MoTa8W3 (No. 71), under 4 GPa; DFT-r2SCAN (remark: without LO-TO splitting); highest phonon wavenumber at q = 0 (without LO–TO splitting): 223 cm⁻¹